DFT results

Ba3In2Bi4, (010) slab, thickness t ≈ 7 Å (ordered-cell indices) by PBEsol -> ionization potential 3.5 eV
monoclinic HfPt2S3Se3 (Cm), isolated sheet, 2-layer-thick film by r2SCAN+D3(BJ) (remark: doubtful) -> ionization potential 5.8 eV
monoclinic Pb4SnS5(110) (C2/m), 7.8-Å-thick slab by mBEEF -> ionization potential 5.1 eV
trigonal Li2BaSrSb2(11-20) (P-3m1), 9.7-Å-thick slab by PBEsol -> ionization potential 3.3 eV
monoclinic In3P2As(010) (Cc), 12.6-Å-thick slab by PBEsol -> ionization potential 5.1 eV
monoclinic PdTe5(100) (P2/m), 5.1-Å-thick slab by PBEsol -> ionization potential 5.0 eV
tetragonal LaZnPO(100) (P4/nmm), 12.0-Å-thick slab by N12-SX -> ionization potential 4.0 eV
Hf4TiSSe9, isolated sheet by HISS -> ionization potential 6.5 eV
CuIn2Se3Cl (Cm), (010) surface, 8.2 Å film by r2SCAN+D3(BJ)-ATM -> ionization potential 5.1 eV
tetragonal ordered Rb0.8K0.2F(110) (I4/m), 12.4-Å-thick slab by r2SCAN+rVV10 -> ionization potential 5.8 eV
orthorhombic Ba3SiCl2(100) (Immm), 9.4-Å-thick slab by HSE06 -> ionization potential 2.2 eV
trigonal HfZr2S6 (P-31m), isolated sheet, 2-layer-thick film by r2SCAN+D3(BJ) -> ionization potential 6.7 eV
trigonal Cs2PbCl6(10-10) (P-3m1), 12.6-Å-thick slab by LDA -> ionization potential 6.4 eV
TiMnS4 (P2/m), sheet, 1 layer by r²SCAN -> ionization potential 5.9 eV
cubic NH4At(110) (P-43m), 6.2-Å-thick slab by HSE06 -> ionization potential 5.5 eV
orthorhombic ordered ZrS0.5Se1.5 (Pmn2_1), isolated sheet, 2-layer-thick film by HSE06+D3 (remark: doubtful) -> ionization potential 6.2 eV
CdBr2 (P63mc), sheet, 1 layer by HSE12s -> ionization potential 8.2 eV
tetragonal Zn2SnGeAs4(100) (I-4), 8.6-Å-thick slab by BEEF-vdW -> ionization potential 5.1 eV
Sr2Sb2Te (I4/mmm), (101) surface, 16.6 Å film by r2SCAN+SOC -> ionization potential 2.6 eV
tetragonal MgSnN2(110) (I-42d), 3.4-Å-thick slab by PBEsol -> ionization potential 5.4 eV
Bi2STeI2, isolated sheet by HSE06 (remark: doubtful) -> ionization potential 6.7 eV
rhombohedral Li3CuCl4(11-20) (R3m), 7.6-Å-thick slab by r²SCAN -> ionization potential 5.2 eV
rhombohedral AcTlSe2(11-20) (R-3m), 6.8-Å-thick slab by sX-LDA -> ionization potential 4.3 eV
MgZrN2, (001) slab, thickness ≈ 11 Å, indexed as {11-20} in the underlying hexagonal cell by LDA -> ionization potential 3.7 eV